Calculations on CdZn$_{2}$O$_{3}$ [P3m1] with DFT (PBE) yield a lattice constant a of 3.357 Å, a lattice constant c of 8.414 Å, a density of 5.886 g/cm³ and a mean distance to the nearest neighbour of 2.019 Å.